Calculated properties

Within DFT (PBEsol), InBNP (P3m1) (at 4 GPa) (remark: without LO-TO splitting) is found to have a top zone-centre optical mode of 951 cm-1.
rutile GeO2 (P4_2/mnm) was studied in GLLB-SC, where its m_h* (harmonic average over directions) equals 1.612 m0.